First-principles data

With DFT-PBEsol, we obtain for RbZnSb (P-6m2) (remark: without LO-TO splitting) a top zone-centre optical mode of 208 cm^-1.
With SG4, we obtain for Ca₃SeC₃ (P-6m2, No. 187) (remark: without LO-TO splitting) a top zone-centre optical mode of 1727 cm^-1.
Calculations on Mg₂Zn₂SeTe₃ (P-4m2, No. 115) with DFT-PBEsol (remark: without LO-TO splitting) yield a top zone-centre optical mode of 309 cm^-1.
Calculations on Cu₃VS₄ (P-43m, No. 215) with DFT-PBEsol (remark: without LO-TO splitting) yield a top zone-centre optical mode of 421 cm^-1.
With MACE-MPA-0 (machine-learned potential), we obtain for Nb₅Ga (P2/m, No. 10) (-0.75% uniaxial deformation along [100]) (remark: without LO-TO splitting) a top zone-centre optical mode of 230 cm^-1.
With PET-OMAD-S (machine-learned potential), we obtain for K₂TiNbO₆ (Fm-3m, No. 225) (remark: without LO-TO splitting) a top zone-centre optical mode of 814 cm^-1.
Calculations on IrPd₃Al₄ (P4/mmm, No. 123) with MACE-MPA-0 (machine-learned potential) (remark: without LO-TO splitting) yield a top zone-centre optical mode of 347 cm^-1.
With DFT-PBEsol, we obtain for YCuW2O8 (P-1) (remark: without LO-TO splitting) a top zone-centre optical mode of 897 cm^-1.